Task: estimate the r2SCAN+rVV10 result for a Mo_Nb center in monoclinic niobium oxytriiodide (NbOI3) (C2) (sublattice concentration 1/6).
Answer: substitution energy 2.14 eV

Task: estimate the DFT-PBEsol result for a Cd_Ag center (site 2 of 2) in tetragonal Ag2MgSe4Sn (I-4) (sublattice concentration 1/8).
Answer: substitution energy -0.32 eV

Task: estimate the hybrid DFT (HSE06) result for a P_S center (site 1 of 3) in monoclinic S5Se3Sn3W (Cm) (sublattice concentration 1/10) (remark: doubtful: the cell isn't fully relaxed).
Answer: substitution energy 1.27 eV

Q: What does WC give for S substituting for P in B2PAs (Cm) (under +1.2% of biaxial strain in the (10-10) plane ({211} on the underlying cubic axes), 1 in 9) (remark: doubtful: it includes the strain energy of another functional's geometry)?
A: The substitution energy is 1.69 eV.